Calculated properties

DFT-r2SCAN gives ordered SnS0.2Te0.8 in R-3m ((10-10) in-plane biaxial strain of +2%, no out-of-plane cell relaxation) a mean NN distance of 3.115 angstrom, a shortest S nearest-neighbour distance of 2.947 angstrom and a longest S–neighbour distance in the first coordination sphere of 3.038 angstrom.
PET-OMat-S (machine-learned potential) predicts that Sn3P4 (tin phosphide) in P-43m (remark: without LO-TO splitting) has a top zone-centre optical mode of 308 cm-1.
DD-r2SCANH predicts that C14H4S12 in P21 has a calculated min. direct gap of 3.007 eV.
DFT-r2SCAN predicts that Sr3Li4Si2 (strontium lithium silicide) in C2/m has a formation energy per atom of -0.23 eV/atom.